PBEsol ΔSCF on r²SCAN+rVV10 geometries predicts that an S atom (bonded to 3 Ir of the surface) of adsorbed atomic S on Ir(111), with a quarter layer of O in fcc hollows (2×2) (coverage 0.98 per nm²) has a core-level S 2p3/2 binding energy (from the Fermi level, calibrated to one measured line) of 162.16 eV. r²SCAN+rVV10 predicts that the perovskite phase of BaTiO<sub>3</sub> ((001) layer biaxially strained by -2%, P4mm space group) (remark: not checked against measurements) has a share of O in the valence band edge of 0.99 and a share of Ti in the conduction band edge of 0.97.